r2SCAN gives In6Rh3Te in Fmm2 a magnetic moment per atom of 0.00 μ_B/atom.
r2SCAN predicts that an interstitial copper atom (Cu_i) in InN in Pnnm has a Cu binding energy (one added atom) of -1.71 eV, a partial atomic volume of a single added Cu atom of 11.2 Å^3 and a change in the cell's net magnetic moment due to a single copper interstitial of 0.00 μB.
r2SCAN+rVV10 predicts that TaAu2AgTe4 in P-42m has a computed Eg^dir of 1.54 eV.
r2SCAN+rVV10 predicts that Ga3PbLi5F18 in P321 has a shear modulus μ of 16 GPa and a modulus of elasticity of 43 GPa.
r2SCAN gives TaTi3C3N in Pm-3m a formation energy per atom of -1.21 eV/atom.
r2SCAN+rVV10 predicts that In2IrLi in Fm-3m has a magnetic moment per atom of 0.00 μ_B/atom.
r2SCAN gives ZrHfGeO6 in P321 a computed VBM–CBM gap of 3.99 eV.
r2SCAN gives Nb7GaO12 in R3 a computed VBM–CBM gap of 0.90 eV.
QSGW with the vertex predicts that Y2La2O5Se in P-3m1 has a vertex-corrected QSGW band gap of 4.37 eV and an Eg^dir (QSGW + vertex) of 4.54 eV.
r2SCAN+rVV10 gives CuPN2 in I-42d a formation energy per atom of -0.33 eV/atom.
r2SCAN predicts that AlAcN2 in P2_1/c has a formation energy per atom of -1.47 eV/atom.
r2SCAN gives Al3Ir8Fe3Li2 in Pm-3m a density ρ of 14.27 g/cm³, a decomposition energy ΔEd (compound minus competing phases) of 36 meV atom⁻¹, an E_coh per atom of 5.83 eV/atom and an electronic density of states at the Fermi level N(EF) of 0.38 per eV per atom.
rev-vdW-DF2 predicts that In4Cd4Pd4IrLi3 in Fm-3m has a magnetic moment per atom of 0.00 μ_B/atom.
r2SCAN gives Ag2Ru3Zr4 in I4/mmm a volume per atom of 18.0 Å3/atom.
r2SCAN gives MnNb2O6 in P21/c a magnetic moment per atom of 0.00 μ_B/atom.
DD-r2SCANH with spin-orbit coupling predicts that Rb2Ti2O5 in C2/m has a DD-r²SCANH Eg(min. direct) − Eg(fundamental) of 0.00 eV.
r2SCAN+rVV10 gives AcTe3 in Cmcm a volume per atom of 34.3 Å3/atom.
r2SCAN+U predicts that Li2Ni2S3O12 in C2/c has a shear modulus μ of 38 GPa and a modulus of elasticity of 98 GPa.
r2SCAN predicts that Zr12Cu5N18 in P-62m has a formation energy per atom of -1.35 eV/atom.
the study of a defect in DD-RSH-CAM (with r2SCAN+rVV10's lattice and size correction) gives an interstitial hydrogen atom (H_i) in tetragonal As2O5 a ΔE_form(H_i, q = +1, EF = E_VBM) from DD-RSH-CAM with a H2(g) reservoir of -3.75 eV.
r2SCAN+rVV10 gives Sr8B7O2N11S4 in C2 a magnetic moment per atom of 0.00 μ_B/atom.
r2SCAN+rVV10 predicts that Mg6Ca12Sb4As2S9 in C2/m has a formation energy per atom of -1.72 eV/atom.
HSE06 gives ScAgS2 in P3m1 a computed VBM–CBM gap of 2.58 eV.
r2SCAN predicts that Ga2Ir2Ta in I4/mmm has a density ρ of 15.52 g/cm³, a decomposition energy ΔEd (compound minus competing phases) of 193 meV atom⁻¹, an E_coh per atom of 5.98 eV/atom and an electronic density of states at the Fermi level N(EF) of 0.43 per eV per atom.
r2SCAN predicts that Sn7Mg2As2Te8 in R-3m has a magnetic moment per atom of 0.00 μ_B/atom.
LDA predicts that HgRh2Mg2 in Cmcm has a magnetic moment per atom of 0.00 μ_B/atom.
r2SCAN predicts that Al2ZrHfC2N2 in R-3m has a density ρ of 6.41 g/cm³, a decomposition energy ΔEd (compound minus competing phases) of 265 meV atom⁻¹ and an E_coh per atom of 6.58 eV/atom.
HSE06 predicts that Zn4Te3Se in P-43m has a computed Eg^dir of 2.09 eV.
PBEsol predicts that Co3LaKGe3 in P4/nmm has a density ρ of 5.84 g/cm³, a decomposition energy ΔEd (compound minus competing phases) of 45 meV atom⁻¹ and an electronic density of states at the Fermi level N(EF) of 0.73 per eV per atom.
r2SCAN+rVV10 predicts that a TaGdCe2Rb8S12(10-2) slab in C2 has a valence band maximum below the vacuum level of 4.48 eV.
r2SCAN+rVV10 predicts that the (101) surface of Ca4(CN2)N2 in Pnma (remark: may be polar) has a specific surface energy of 1.00 J m-2.
r2SCAN+rVV10 gives SnYNaO4 in Pnma a volume per atom of 12.4 Å3/atom.